First-principles data

CaHfTiPt<sub>2</sub> (space group I-4m2, no. 119)
functional: SCAN+rVV10
formation energy per atom: -1.07 eV per atom

SbSI (space group C2/m, no. 12)
functional: MACE-MPA-0+D3(BJ) (machine-learned potential)
remark: without LO-TO splitting
highest-frequency Γ mode without LO–TO splitting: 307 cm^-1

In5Ga2Sb3As4 (space group R3m), -1.2% uniaxial strain along [0001]
functional: DFT-r2SCAN
a-axis lattice constant: 4.385 Å
lattice constant c: 74.25 Å
density: 5.555 g cm⁻³
average nearest-neighbor distance: 2.625 Å
smallest first-neighbour distance of indium: 2.621 Å
distance from indium to the furthest atom in its first coordination sphere: 2.810 Å

SiH<sub>3</sub>Br (space group Cmc2<sub>1</sub>, no. 36), at a pressure of 1 GPa
functional: MACE-MPA-0+D3(BJ) (machine-learned potential)
remark: without LO-TO splitting
highest-frequency Γ mode without LO–TO splitting: 2201 cm^-1

Al<sub>5</sub>P<sub>2</sub>AsSb<sub>2</sub> (space group R3m, no. 160)
functional: DFT-HSE06
formation energy per atom: -0.46 eV per atom

CaHfPt<sub>2</sub> (space group P4/mmm, no. 123), keeping the CaHfNi<sub>2</sub> lattice
functional: r2SCAN+rVV10
N(E) within ~0.2 eV of E<sub>F</sub>: 0.442 states/eV per atom
Fermi velocity averaged over the Fermi surface: 7.069 10⁵ m/s

tetragonal magnesium iron nickel carbide MgFeNi2C (space group P4/mmm, no. 123), -1.5% [100] uniaxial strain
functional: DFT-r2SCAN
remark: doubtful
volume per atom: 11.1 A^3/atom

hexagonal FeGe (space group P6/mmm), +1.5% biaxial strain in the (10-10) plane
functional: DFT-PBEsol
lowest q = 0 optical phonon frequency ν<sub>opt</sub> (minus sign if imaginary): 125.5 cm^-1

Co<sub>2</sub>ZnSn (space group Fm-3m, no. 225), +0.8% (110) biaxial strain
functional: DFT-HSE06
remark: doubtful
volume per atom: 15.3 A^3/atom

PtCuAl<sub>2</sub> (space group I4/mmm, no. 139)
functional: DFT-HSE06
computed energy band gap: 0.00 eV

MgLaSn<sub>2</sub> (space group P4/mmm, no. 123)
functional: MACE-MPA-0 (machine-learned potential)
Voigt–Reuss–Hill shear modulus: 26.17 GPa
isotropic Young's modulus in the Voigt–Reuss–Hill (VRH) scheme: 66.25 GPa
elastic stiffness c11: 65.03 GPa
elastic stiffness c12: 28.68 GPa
elastic stiffness c13: 36.68 GPa
elastic stiffness c33: 103.8 GPa

SrBi<sub>2</sub>O<sub>6</sub> (space group P-31m, no. 162), +4.5% (10-10) biaxial strain
functional: vdW-DF-cx
lowest q = 0 optical phonon frequency ν<sub>opt</sub> (minus sign if imaginary): 72.52 cm^-1

LaAlPAs (space group R3m, no. 160)
functional: DFT-r2SCAN
formation energy per atom: -0.85 eV per atom

MgScSe<sub>2</sub> (space group R-3m, no. 166)
functional: DFT-PBEsol
volume per atom: 20.0 A^3/atom

In<sub>3</sub>BN<sub>2</sub>P<sub>2</sub> (space group P-4m2, no. 115), +0.75% (001) biaxial strain
functional: TM
N(E) within ~0.2 eV of E<sub>F</sub>: 0.113 states/eV per atom
strain energy per atom: 0.708 meV per atom
mean in-plane stress σ<sub>∥</sub> (positive = tensile): 1.103 GPa

In<sub>3</sub>AlP<sub>2</sub>Sb<sub>2</sub> (space group P3m1, no. 156)
functional: MS-PBEl
formation energy per atom: -0.16 eV per atom